{"compound": "(110)-oriented tungsten surface", "system": "13.4 Å film", "method": "DFT-r2SCAN", "work function [eV]": 4.94, "observed": "work function 5.1 eV (single crystal, (110) face, photoemission)"}